Calculated properties

OH-covered (0001) face of α-Al2O3 bearing 15.3 bridging OH groups per square nanometre, ordered monolayer of the aminosilane C10H17NSi (O-H* + R-SiMe2(NMe2) → O-SiMe2R* + HNMe2, R = phenyl), 2.56 molecules per nm², 2 per cell
functional: optB88-vdW on rev-vdW-DF2 geometries
remark: this kind of calculation missed its lab check; such changes were mostly too negative
work function change upon coating (vacuum level shift, no band bending): 0.22 eV

clean cobalt (0001) surface, ordered monolayer of the sulfonic acid C12H26O3S (R-SO3H → RSO3* + ½ H2, R = dodecyl), 4.76 molecules per nm², 1 per cell
functional: BEEF-vdW on rev-vdW-DF2 geometries
remark: this kind of calculation missed its lab check; such changes were mostly too negative
work function shift relative to the uncoated surface: -0.59 eV

clean molybdenum (110) surface, ordered monolayer of the phosphonic acid C6H7O3P (R-PO(OH)2 → RPO3H* + ½ H2, R = phenyl), 4.77 molecules per nm², 2 per cell
functional: r²SCAN+rVV10 on rev-vdW-DF2 geometries
remark: this kind of calculation missed its lab check; such changes were mostly too negative
work function shift relative to the uncoated surface: -2.85 eV

bare monoclinic WO3(001), ordered monolayer of the thiol C18H38S (R-SH → RS* + H*, R = octadecyl, H* on a surface anion), 1.84 molecules per nm², 1 per cell
functional: BEEF-vdW on rev-vdW-DF2 geometries
remark: this kind of calculation missed its lab check; such changes were mostly too negative; protons moved, so the layer isn't quite the equation's product
work function change upon coating (vacuum level shift, no band bending): -1.18 eV